an O vacancy near the interface of HfO2/SiO2 on Si(110) (0.2 Å into the amorphous SiO2 from interface 1, the upper (110) face of Si against SiO2, at a site bonded to 2 Si) was studied in HISS (remark: one site in one model; a metastable level in HSE06; not converged with the cell's size; the same calculation in HSE06 missed its lab check), where its thermodynamic charge-state transition energy (+2/+1) from the top of the silicon valence band equals 0.25 eV.